Calculated properties

Q: What does HSE06 on r²SCAN+rVV10 geometries give for the 180° wall between polar domains on the (213̄0) plane of wurtzite AlN (stepped IDB* (a kink each 2½ cells), propagating through movement of those kinks, under +1% c-plane biaxial strain) (remark: not checked against measurements; small changes of the gap are unreliable)?
A: The calculated energy gap (of a single domain, on the supercell's k-mesh) is 5.4 eV, the calculated energy gap (with the walls, on the supercell's k-mesh) is 5.3 eV, the valence band maximum referenced to the monodomain VBM is 0.09 eV and the conduction band offset relative to a single domain is -0.02 eV.

Q: What does r2SCAN give for oxygen interstitial defect in amorphous In-Ga-Zn oxide of metal composition In:Ga:Zn = 1:2:1 (charge 0, as a peroxide ion, with O bonded to Ga at 1.91 Å, Zn at 1.94 Å, and O bonded to Ga at 1.87 Å) (remark: a learned potential made the glass)?
A: The distance between the two bonded oxygen atoms is 1.467 angstrom, the harmonic frequency of the defect's highest localized mode with the host clamped is 907 cm^-1 and the average net Bader charge on that O is -0.70 e.

Q: What does HSE06 on r²SCAN geometries give for 4H-SiC (P63mc) with P on 2.78% of the C sites (1.3×10²¹ cm⁻³) (periodic array of neutral dopants, site beside 4 Si (hexagonal), at the undoped r2SCAN lattice, site symmetry 3m, no spin-orbit coupling) (remark: this method missed its lab check; another form is close in energy, and other methods may prefer it)?
A: The optical effective mass along the c axis (undoped host, rigid bands, same electron concentration) is 0.695 m_e and the m*_opt ⊥ c (undoped host, rigid bands, same n) is 0.365 m_e.

Task: estimate the r²SCAN + T-matrix and Boltzmann transport result for a Ge-for-In substitution in zinc indium gallium oxide (ZnInGaO₄) (R3m) (ordered approximant, 1e20 defects/cc, each with charge +1, excl. free-carrier scattering, directional avg.) (remark: this method missed its lab check on dopants that give free carriers; the defect's scattering is probably a little low; the real, disordered material conducts heat much less well).
Answer: lattice thermal conductivity κL at 300 K for a boundary mean free path of 20 nm 5.35 W m⁻¹ K⁻¹, lattice thermal conductivity κL at 300 K for a boundary mean free path of 100 nm 9.45 W m⁻¹ K⁻¹ and lattice thermal conductivity κL at 300 K for a boundary mean free path of 1000 nm 16.1 W m⁻¹ K⁻¹